Simulation summary

With PBEsol ΔSCF on HSE06 geometries, we obtain for a Si atom (bonded to 1 H at 1.46 Å, 1 O at 1.64 Å and 2 Si at 2.32 to 2.34 Å; 0.7 Å into the Si from the interface) in a stack of 1.5% biaxially compressed SiO$_{2}$/Si(001) (remark: atoms' shifts narrowly missed their lab check; one small model of the interface; the frozen core made Si's shifts 12% too large in test molecules) a Si 2p CLS vs. mean BE inside the Si of 0.86 eV, a Si 2p XPS shift (initial-state part, referenced to the average peak position inside the Si) of 0.28 eV and a total minus initial-state Si 2p core-level shift (both relative to the mean line inside the Si) of 0.58 eV.